[rev-vdW-DF2] dissociation of adsorbed CH₃OH into adsorbed CH₃ and OH on the Si-terminated NiSi₂(111) surface: C-O bond length in the transition state (breaking bond) = 2.07 angstrom, abs(ν_imag) at the TS, rigid slab = 384 cm⁻¹, net Bader charge of the adsorbate at the transition state = -0.48 e, ZPE difference between transition state and initial state = -0.16 eV
[HISS + one-dimensional multiphonon theory with HSE06 coupling] sinoite (Si₂N₂O), missing O atom, N↑ − N↓ equivalent to 0 μB at q = 0 and 1 μB at q = -1 (remark: such values missed their lab check badly, and real capture can be far faster): direct NMP electron capture cross section, 300 K, charge state 0 = 5.9e-16 cm²
[HSE06 (relaxed in HSE06) + transition-state theory with r²SCAN prefactors] oxygen vacancy, amorphous InGaZnO₄, 3 K/ps cooling, structure 6, 168 atoms per cell (remark: a learned potential made the glass; not checked against measurements): lg(D / cm² s⁻¹) at 100 °C for q = +2 = -20.7, lg(D / cm² s⁻¹) at 200 °C for q = +2 = -16.6, lg(D / cm² s⁻¹) at 300 °C for q = +2 = -14.0, lg(D / cm² s⁻¹) at 400 °C for q = +2 = -12.2
[r²SCAN-D4//PBE0-D3(BJ)] the gas-phase reaction Y(tBu)3 → YH(tBu)2 + Me2C=CH2 (remark: not checked against measurements): reaction enthalpy at 298 K = 97.6 kJ mol⁻¹
[ωB97M-V/SMD//B3LYP-D4] Al–N bond breaking mediated by two HF in the AlN model compound Al(OH)₂(H₂O)-NHAl(OH)₂(H₂O) in water, via initial addition of the incoming ligand to the metal, 1 M etchant as a preformed complex, 3 added explicit waters (remark: this method missed its lab check; rough, as its top isn't a saddle; the metal has fewer neighbors than in many solids, so may react far more easily than its film; the metal may hold too few waters; ωB97M-V's barriers on metals are below measured ones; forms with a further bridge, which can be much lower, were left out): maximum Gibbs energy rise from the reactants or any minimum to a later transition state at 25 °C = 58.7 kJ mol⁻¹, per-bond log10 TST rate (rate in s⁻¹) for 1 M preassociated etchant at T = 25 °C = 2.5
[LDA] polar orthorhombic (Pca21) ZrO2 with Ce on 3.12% of the cation sites, stress-free, one quasi-random Zr31CeO64 cell, single domain, axis 1 the long one and 3 along the polarization as counted from fluorite (remark: not checked against measurements): elastic stiffness C44 = 86 GPa, elastic stiffness C55 = 91 GPa, elastic stiffness C66 = 127 GPa
[ωB97M-V/C-PCM//B3LYP-D4] aqueous oxidation of the Si-H bond of SiH(SiH3)2-H (a cluster model of silicon) by H2O2 with F⁻, 3 extra explicit H2O, preassociated etchant at 1 mol/L, multistep oxidation (remark: this method missed its lab check; the change with temperature is unreliable): per-bond log10 TST rate (rate in s⁻¹) for 1 M preassociated etchant at T = 80 °C = -7.1
[HSE06-D3(BJ)//r²SCAN+rVV10 with a ωB97M-V cluster correction] otherwise H-covered Ge(001)-2×1, reaction Ge2H6(g) → GeH3* + GeH3* (dissociative adsorption; GeH3 goes to the Ge atom and GeH3 to the Si atom) at the two atoms of one dimer (bare Ge and bare Si), 2.56 nm² cell (remark: not checked against measurements; other bonds change too; the product isn't quite the equation's): reaction energy from separated reactants to product = -1.16 eV
[DD-PBE0] O-site F dopant in amorphous InGaZnO (In/Ga/Zn = 2/1/2), in place of an O atom that had two Ga neighbors at 1.78 and 1.91 Å and one In neighbor at 2.15 Å (remark: a learned potential made the glass; not checked against measurements; one site in one model): energy change on filling the oxygen vacancy from ½F₂ (charge 0 before and +1 after, Fermi level at the conduction band edge, negative if favourable) = -4.04 eV, energy change on filling the oxygen vacancy from ½F₂ (charge +2 before and +1 after, Fermi level at the conduction band edge, negative if favourable) = -4.37 eV
[r²SCAN+rVV10 on rescaled r²SCAN geometries] Ti (P6₃/mmc, no. 194), O in an interstitial position, energetically preferred site, O with 6 neighboring Ti, referenced to O₂ gas (remark: the same calculation in r2SCAN missed its lab check on heats of solution): solution energy without ZPE correction = -6.19 eV, impurity solution energy after r2SCAN zero-point correction = -6.15 eV
[r²SCAN+rVV10] hydroxylated monoclinic HfO2(-111), with 2.3 terminal OH and 2.3 bridging OH per nm², band of the torsion of OH bonded to Hf (mixed with the bend of OH bonded to two Hf; one mode per cell) at the reacting site after the step (O)2HfCl2* + H2O → (O)2HfCl(OH)* + HCl (earlier: HfCl4 binds at O-H and loses Cl as HCl, then the grafted group loses Cl as HCl to another O-H), 1.3 nm² cell (remark: not checked against measurements; the product may have lower forms): infrared intensity per cell for polarization perpendicular to the surface = 15 km/mol
[CCSD(T)//ωB97X-D3(BJ)] bimolecular gas-phase insertion step SiH₂ + TaBr₅ → Ta(SiH₂Br)Br₄ (remark: the same calculation in ωB97M-V missed its lab check on transition metals' reaction enthalpies; the bond is only partly broken in the product): enthalpy of reaction at 298 K = -212.2 kJ mol⁻¹
[harmonic transition-state theory on r²SCAN+rVV10//rev-vdW-DF2] the reaction Al(C2H5)3I* → Al(C2H5)2I* + C2H5* on Al-terminated γ-TiAl(110) (remark: the same calculation in rev-vdW-DF2 missed its lab check on barriers; the slab's lower magnetic state isn't used): log10 kf(200 °C) in s⁻¹ = 6.2, log10 kf(300 °C) in s⁻¹ = 7.3, log10 kf(400 °C) in s⁻¹ = 8.1, log10(k_rev/s⁻¹) at 300 °C, per site at unit coverages = 3.6
[CCSD(T)//ωB97X-D3(BJ)] gaseous BBr3(SMe2), name: tribromo(dimethyl sulfide)boron (remark: not checked against measurements; DFT may falsely share the charge between the ion's pieces): adiabatic ionization energy (cation is a weakly bound complex of fragments) = 9.05 eV
[rev-vdW-DF2] reaction Ru(EtCp)* + H* → Ru* + EtCpH* on Ru(10-11), EtCpH: 1-ethylcyclopentadiene (remark: this method missed its lab check; the saddle is only one stage's, and another may be higher; DFT didn't follow the whole path): activation barrier with respect to the separately adsorbed reactants = 2.27 eV
[HSE06 on r²SCAN geometries] In-Ga-Zn oxide (amorphous, 1:1:2 metal atomic ratio), In atom (bonded to 6 O at 2.12 to 2.28 Å), quenched sample no. 2, free of defects (remark: such values missed their lab check, which had only other elements; a learned potential made the glass; the sign means little, as η is near 1): ¹¹⁵In NMR quadrupolar coupling parameter C_Q = 142 MHz
[ωB97M-V//ωB97X-D3(BJ)] gaseous W(NH2NH)Cl4: ground-state spin multiplicity (2S+1) = 2
[r²SCAN+rVV10//rev-vdW-DF2] elementary step CHCC* + * → CH* + C2* on Mo(110) (remark: the same calculation in rev-vdW-DF2 missed its lab check): activation energy (Ea) relative to the adsorbed reactant state = 0.49 eV
[r²SCAN with HSE06 band edges] rutile GeO2 (P42/mnm), B on O's site, in the growth that favours it most, with chemical potentials relative to the elements of -2.26 eV for B and -2.73 eV for O (remark: not checked against measurements): charge-state +3 formation energy (EF at the VB maximum) = -2.43 eV, charge-state +2 formation energy (EF at the VB maximum) = 0.30 eV, charge-state +1 formation energy (EF at the VB maximum) = 3.17 eV, charge-state -1 formation energy (EF at the VB maximum) = 9.58 eV
[ωB97M-V//r²SCAN+rVV10] CH4 adsorbed on bare rutile TiO2(110), coverage 0.87 per nm², intact (remark: depends on the slab's thickness): adsorption energy, negative when adsorption is favourable = -0.32 eV
[r2SCAN] Al (Fm-3m), free-standing 3.91 nm thick (111) film, 17 atomic layers, 300 K, current along [1-21] (remark: not checked against measurements): width-normalized ballistic conductance at ΔEF = -0.2 eV = 59.5 G₀/nm, width-normalized ballistic conductance at ΔEF = -0.1 eV = 59.0 G₀/nm, width-normalized ballistic conductance at ΔEF = +0.1 eV = 61.1 G₀/nm, width-normalized ballistic conductance at ΔEF = +0.2 eV = 62.6 G₀/nm
[r²SCAN-D4//ωB97X-D3(BJ)] electron-induced ion-pair dissociation of gaseous Ge(O)H₂ into O⁻ and a weakly bound GeH₂⁺ complex (remark: not checked against measurements): thermochemical threshold Eth(0 K) = 12.11 eV
[r2SCAN] bulk Si (Fd-3m) containing Al_Si defects at a site fraction of 1.85% (9.2×10²⁰ cm⁻³), periodically repeated neutral dopants, lattice constants fixed at the undoped r2SCAN values, no SOC (remark: not checked against measurements): rigid-band Fermi energy measured downward from the valence band edge of the dopant-free host at matched hole density = 0.286 eV, rigid-band density of states at the Fermi level of the undoped host at the same hole concentration = 5.1e+21 per eV per cm³
[B2GP-PLYP-D3(BJ)//ωB97X-D3(BJ)] gas-phase dissociative ionization e⁻ + Si(OMe)4 → Si(OMe)3 + OCH3⁺ (rearranged) + 2 e⁻ (remark: not checked against measurements): thermochemical threshold Eth(0 K) = 12.49 eV